DFT results

With r²SCAN, we obtain for ordered Mg$_{0.5}$Cd$_{0.25}$Zn$_{0.25}$O (Pm) ((001) biaxial strain, ε = +1.6%) an energy relative to the unstrained cell of 3.197 meV/atom and a mean in-plane stress, positive in tension of 2.502 GPa.

Calculations on TaGe$_{2}$ (I4/mmm) (at 9 GPa) with r²SCAN (remark: doubtful) yield a mean Fermi velocity of 7.558 10⁵ m/s.